First-principles data

r2SCAN+rVV10 with HSE06 band edges predicts that magnesium on the aluminum site (Mg_Al) in Ba2CaAl2As4 (C2/m) has a number of unpaired electrons per defect of charge 0 of 1 and a number of unpaired electrons per defect of charge -1 of 0.00.

r2SCAN with HSE06 band edges gives oxygen on the chlorine site (O_Cl) in Suzuki-type Na6CdCl8 (site 24e at 0.24 0 0) a number of unpaired electrons per defect of charge +2 of 1, a number of unpaired electrons per defect of charge +1 of 0.00, a number of unpaired electrons per defect of charge 0 of 1 and a number of unpaired electrons per defect of charge -1 of 0.00.

r2SCAN with HSE06 band edges predicts that nitrogen on the sulfur site (N_S) in ordered Mg0.2Zn0.8S (P3m1) (site 1a at 0 0 0.13) (remark: further charges may be stable) has a number of unpaired electrons per defect of charge 0 of 1 and a number of unpaired electrons per defect of charge -1 of 0.00.

r2SCAN+rVV10 with HSE06 band edges predicts that nickel on the gallium site (Ni_Ga) in CdGaSbS (R3m) has a number of unpaired electrons per defect of charge -1 of 2.